Computed values

## HgGeO₃ (R32), under 6 GPa
r2SCAN meta-GGA results
remark: doubtful
DOS near EF (about ±0.2 eV): 0.011 states/eV per atom

## LiInSn (P6₃/mmc)
DFT (PBEsol) results
remark: doubtful
DOS near EF (about ±0.2 eV): 0.329 states/eV per atom

## CaIn₂Si₂ (P4mm), +2% biaxial strain parallel to (001), zero out-of-plane strain
r2SCAN meta-GGA results
DOS near EF (about ±0.2 eV): 0.179 states/eV per atom
energy relative to the unstrained structure: 7.546 meV/atom
average in-plane stress (tensile positive): 2.076 GPa

## WReS₄ (P6̄m2)
rev-vdW-DF2 results
DOS near EF (about ±0.2 eV): 0.637 states/eV per atom

## SrNbO₃ (Pm3̄m), under 20 GPa
rev-vdW-DF2 results
DOS near EF (about ±0.2 eV): 0.209 states/eV per atom

## Mg₂NbGeO₆ (R3)
revPBE results
DOS near EF (about ±0.2 eV): 0.466 states/eV per atom

## NbAg (Cmmm), using the MoAg cell parameters
DFT-LDA results
DOS near EF (about ±0.2 eV): 0.761 states/eV per atom
⟨vF⟩: 6.166 10⁵ m/s

## AuTlSe₂ (I4̄m2), -0.5% (001) biaxial strain
optB88-vdW results
DOS near EF (about ±0.2 eV): 0.804 states/eV per atom
⟨vF⟩: 3.722 10⁵ m/s
energy relative to the unstrained structure: 0.138 meV/atom
average in-plane stress (tensile positive): -0.091 GPa

## AlAg (C2/m)
r2SCAN meta-GGA results
DOS near EF (about ±0.2 eV): 0.349 states/eV per atom
⟨vF⟩: 9.887 10⁵ m/s

## MnSi (P2₁3), using the RhSi cell parameters
DFT-LDA results
DOS near EF (about ±0.2 eV): 1.020 states/eV per atom
spin polarization near EF: -7.34 %
largest local magnetic moment (spin contribution): 1.335 μ_B
observed: unstrained MnSi (B20, P213): ordered moment = 0.4 μB (for Mn, approximate, helical ordered state)

## Hf₂ZrNbSi₄ (Pmm2)
DFT (PBEsol) results
DOS near EF (about ±0.2 eV): 0.477 states/eV per atom

## TaRu2Al (P4/mmm), +2.25% shear strain between [100] and [001]
r2SCAN meta-GGA results
DOS near EF (about ±0.2 eV): 0.206 states/eV per atom
⟨vF⟩: 4.970 10⁵ m/s
energy relative to the unstrained structure: 2.773 meV/atom
shear stress τ: 2.697 GPa

## MnFe₂Co (Pmmm)
DFT (PBEsol) results
DOS near EF (about ±0.2 eV): 0.972 states/eV per atom
⟨vF⟩: 2.517 10⁵ m/s
spin polarization near EF: 53.01 %
largest local magnetic moment (spin contribution): 2.496 μ_B

## Zn2SSe (R-3m)
LDA (VWN) results
DOS near EF (about ±0.2 eV): 0.246 states/eV per atom
⟨vF⟩: 4.181 10⁵ m/s

## PtCd₂ (Fm3̄m)
DFT (PBE) results
DOS near EF (about ±0.2 eV): 0.312 states/eV per atom
⟨vF⟩: 10.54 10⁵ m/s
modulus of rigidity (Hill average): 14.86 GPa
VRH Young's modulus: 42.02 GPa
C11: 100.7 GPa
C12: 71.07 GPa

## MnS (P6₃/mmc), under 7.5 GPa
DFT (PBE) results
DOS near EF (about ±0.2 eV): 0.430 states/eV per atom
largest local magnetic moment (spin contribution): 2.293 μ_B
observed: MnS (α, Fm-3m) at ambient pressure: ordered moment = 5 μB (for Mn, low temperature, neutron diffraction)

## BaMgBiCl (P4/nmm)
DFT (PBE) results
DOS near EF (about ±0.2 eV): 0.269 states/eV per atom

## FePTe₃, two-dimensional crystal, in-plane uniaxial ε = +4%, ⊥ shortest lattice translation
WC results
DOS near EF (about ±0.2 eV): 0.774 states/eV per atom
energy relative to the unstrained structure: 8.625 meV/atom
σ2D (uniaxial, tensile positive): 1.812 N/m

## tetragonal FeSi₂
DFT (PBEsol) results
DOS near EF (about ±0.2 eV): 0.361 states/eV per atom

## W₂MoSi₆ (Fmmm), uniaxially strained by +0.8% along [010]
DFT (PBE) results
remark: doubtful
DOS near EF (about ±0.2 eV): 0.093 states/eV per atom

## Ni₄GeSi₃ (Pm)
DFT (PBE) results
DOS near EF (about ±0.2 eV): 0.262 states/eV per atom

## CaCdSn (P6̄2m)
AM05 results
DOS near EF (about ±0.2 eV): 0.135 states/eV per atom

## LaIr₃Si₂ (P6/mmm)
DFT (PBE) results
DOS near EF (about ±0.2 eV): 0.253 states/eV per atom

## Zr₂NCl (P6̄m2), -1.2% (0001) biaxial strain
RPBE results
DOS near EF (about ±0.2 eV): 0.340 states/eV per atom
⟨vF⟩: 4.139 10⁵ m/s

## Nb₂Si₃C₅ (R3m), under 2 GPa
DFT-LDA results
DOS near EF (about ±0.2 eV): 0.246 states/eV per atom

## L12 Pt₃Zn
PW91 results
DOS near EF (about ±0.2 eV): 0.849 states/eV per atom
⟨vF⟩: 4.500 10⁵ m/s

## Al (Fm3̄m)
DFT (PBEsol) results
DOS near EF (about ±0.2 eV): 0.387 states/eV per atom
⟨vF⟩: 14.93 10⁵ m/s

## D019 Ti3Sn (P63/mmc), +1.5% shear strain between [11-20] and [0001]
DFT (PBE) results
DOS near EF (about ±0.2 eV): 1.036 states/eV per atom

## D022 NbAl₃ (I4/mmm), +2.25% shear, axes [110] and [001]
AM05 results
DOS near EF (about ±0.2 eV): 0.134 states/eV per atom
energy relative to the unstrained structure: 2.808 meV/atom
shear stress τ: 2.573 GPa

## TaP (P-6m2), -0.75% biaxial strain in the (11-20) plane
DFT (PBEsol) results
DOS near EF (about ±0.2 eV): 0.150 states/eV per atom
⟨vF⟩: 4.196 10⁵ m/s
energy relative to the unstrained structure: 2.413 meV/atom
average in-plane stress (tensile positive): -3.214 GPa

## TaTi₂VSi₄ (Pmm2), under 8 GPa
optB88-vdW results
DOS near EF (about ±0.2 eV): 0.569 states/eV per atom

## TiVGe₂Si₂ (F222)
r2SCAN meta-GGA results
DOS near EF (about ±0.2 eV): 0.322 states/eV per atom